With r²SCAN, we obtain for ordered SnS0.4Te0.6 (Cm) a ρ of 5.761 g/cm³, an avg. NN distance rNN of 2.843 Å, an a-axis lattice constant of 7.886 Å, a b-axis length of 4.343 Å, a unit cell dimension c of 17.64 Å and an angle β between the conventional lattice vectors a and c of 96.96 degrees.
Calculations on Ba2Al3Ag intermetallic (R-3m) with r²SCAN yield a ρ of 4.976 g/cm³, an avg. NN distance rNN of 3.160 Å, an a-axis lattice constant of 5.945 Å, a unit cell dimension c of 15.16 Å and an average distance from the Al site to its 6 nearest neighbors of 3.000 Å.